First-principles data

rigid-ion Morse (force field) run on orthorhombic ordered Sn0.75Si0.25O2 in Pmmm, (010) in-plane biaxial strain of +2% finished: ΔE vs. the undeformed cell = 12.51 meV/atom, mean in-plane stress (negative in compression) = 8.738 GPa